DFT results

When ordered InP₀.₇₅As₀.₂₅ [R3m] is calculated with r2SCAN meta-GGA, the computed band gap is 0.74 eV.
When ordered Hf₀.₂Ti₀.₈N [R-3m] (+1.5% uniaxial deformation along [11-20], cell otherwise fixed) is calculated with SevenNet-l3i5 (machine-learned potential), the energy relative to the unstrained cell is 3.015 meV/atom and the uniaxial stress, positive in tension is 6.337 GPa.
We ran SevenNet-0 (machine-learned potential) on Au₂In₆Sn [P-3m1] (+2.4% (0001) biaxial strain) and found that its energy relative to the unstrained cell is 2.706 meV/atom and its mean in-plane stress, positive in tension is 0.690 GPa.
When TaIr3 [Pm-3m] (on the lattice of FeIr3) is calculated with r²SCAN+rVV10, the density of states within about 0.2 eV of the Fermi level is 0.279 states/eV per atom, the mean Fermi velocity is 7.317 10⁵ m/s, the shear modulus (Hill average) is 291.3 GPa, the Young's modulus (Hill average) is 730.1 GPa, the elastic constant C11 is 774.7 GPa and the elastic constant C12 is 351.9 GPa.
When GeSi2 [P3m1] is calculated with GW (G₀W₀@PBE), the computed band gap is 1.02 eV.
When α-PtO2 [P-3m1] is calculated with DFT-LDA, the volume is 10.7 Å³ per atom.
When MgPbZnS₃ [Imm2] is calculated with MACE-MPA-0+D3(BJ) (machine-learned potential), the lowest optical phonon at the zone centre (negative if imaginary) is -123.5 cm⁻¹.
When Y2Sc3InP6 [Cm] is calculated with PET-OMat-S (machine-learned potential), the volume is 20.6 Å³ per atom.
When TiSiC₂ [P3m1] is calculated with PET-OMat-S (machine-learned potential), the lowest optical phonon at the zone centre (negative if imaginary) is 43.02 cm⁻¹.
We ran WC on Mg₇Ti [Fm-3m] and found that its computed band gap is 0.00 eV.
We ran DFT (PBE) on ordered Mg₀.₅Hg₀.₅Se₅ [C2/m] and found that its density of states within about 0.4 eV of the Fermi level is 0.236 states/eV per atom.
We ran Stillinger-Weber (force field) on CdZnSeTe [Pmm2] (-1% biaxial strain in the (001) plane) (remark: without LO-TO splitting) and found that its top optical phonon is 306 cm⁻¹.